crystal  symmetry  system  functional  remark  highest optical phonon frequency at Γ [cm⁻¹]
trigonal ordered Cd0.5Hg0.5S0.5Te0.5  P3m1  [0001] axis strained uniaxially by +1%  PBEsol+D3  without LO-TO splitting  276